DFT-r2SCAN run on IrFe15 (Pm-3m, No. 221), magnesium interstitial (remark: with one Fe atom pushed out of its site) finished: voltage for one added Mg atom = -2.65 V, volume that one added Mg atom takes up = 30.3 Å³
G₀W₀@r2SCAN run on ordered ZnTe0.2Se0.8 (I-4m2, No. 119) finished: theoretical band gap by G0W0 = 2.41 eV